Simulation summary

Al7Ti (Fm-3m), -1% biaxial strain in the (001) plane; DFT-r2SCAN; cell volume per atom 15.7 Å3/atom
CrTi2Te4 (C2/m), spins parallel; DFT-HSE06; maximum site-projected spin moment 3.422 μ_B